DFT results

## rhombohedral Co$_2$AlRh$_3$S$_8$ [R-3m, #166], transition: Néel
HSE06 fit to orders, Monte Carlo results
antiferromagnetic ordering temperature T_N by HSE06 total-energy mapping: 55 K